{"formula": "Sc5Ge3C", "sg": "P63/mcm", "xc": "r2SCAN meta-GGA", "net magnetic moment μ [μB/atom]": 0.0}
{"formula": "TlBa7(BO3)6", "sg": "R-3", "xc": "r2SCAN meta-GGA", "ρλ product along the least favorable axis [×10⁻¹⁶ Ω m²]": 290, "transport spin polarisation [%]": -100}
{"formula": "cesium sodium plutonium chloride (Cs2NaPuCl6)", "sg": "I4/m, tetragonal", "xc": "r2SCAN+U", "d_NN(Pu–Cl) [Å]": 2.71, "d_NN(Na–Cl) [Å]": 2.75, "d_NN(Cs–Cl) [Å]": 3.67}
{"formula": "Zr4SiC2P", "sg": "P-6m2", "xc": "r2SCAN meta-GGA", "wavelength at the reflectance minimum [nm]": 420, "reflectance at the local minimum of the reflection spectrum [%]": 42}
{"formula": "cobalt zinc silicide (CoZn2Si)", "sg": "P6_3/mmc, hexagonal", "xc": "r2SCAN meta-GGA", "average Bader volume of Co [Å³]": 13.3, "average Bader volume of Zn [Å³]": 12.3, "average Bader volume of Si [Å³]": 13.9}
{"formula": "potassium lead plutonium chloride (K2PbPuCl8)", "sg": "Pmmm, orthorhombic", "xc": "r2SCAN+rVV10", "net magnetic moment μ [μB/atom]": 0.3}
{"formula": "titanium cobalt germanide (Ti6CoGe2)", "sg": "P-62m, hexagonal", "xc": "r2SCAN meta-GGA", "Ge quadrupolar coupling constant C_Q (absolute value) [MHz]": 49.5, "max. NQR freq. (Ge) [MHz]": 8.25}
{"formula": "RbKPt2O4", "sg": "Amm2", "xc": "r2SCAN meta-GGA", "formation energy relative to the convex hull [meV atom⁻¹]": 33, "cohesive energy E_c [eV atom⁻¹]": 4.09, "crystallographic density D_x [g/cm^3]": 5.80, "E_form (SOC) [eV atom⁻¹]": -1.057}